Simulation summary

Task: estimate the DFT (LDA) result for an atomically thin sheet of CuSnO2 (copper tin oxide) (space group P4mm) (1 monolayer) (remark: doubtful: it includes the strain energy of another functional's geometry).
Answer: ΔHf -0.95 eV atom⁻¹

Q: What does DFT-PBE give for the (110) facet of AuCdSb (gold cadmium antimonide) (space group F-43m) (11.8 Å thick)?
A: The surface energy γ is 0.46 J/m2.